Simulation summary

Q: What does TASK give for (Al_Ga + F) near the a-SiO2/a-InGaZnO4 interface (model 2) (depth in a-InGaZnO4 = 2.3 Å, relative to interface 1) (remark: one site in one model; shallow levels aren't counted; the passivant doesn't stay bonded at the defect; includes a wider rearrangement of the stack; its depth differs with its charge)?
A: The equilibrium trap charge state with E_F at E_v of a-InGaZnO4 is 2 e and the equilibrium charge state at E_F = E_C in a-InGaZnO4 is -1 e.

Task: estimate the DFT (r2SCAN) result for O interstitial near the amorphous Al2O3/amorphous InGaZnO4 interface (within amorphous InGaZnO4, 0.5 Å off interface 1, attached to 1 O in charge state q = +2, to 2 Ga and 1 Zn in charge state q = -2) (remark: one site in one model; shallow levels aren't counted; includes a wider rearrangement of the stack; the defect moves or rebonds away from this site).
Answer: equilibrium trap charge state with E_F at E_v of a-InGaZnO4 2 e and equilibrium charge state at E_F = E_C in a-InGaZnO4 -2 e